Computed values

Calculations on Ga5Al3P4As4 (R3m) with PBEsol yield a volume of 21.5 Å³ per atom.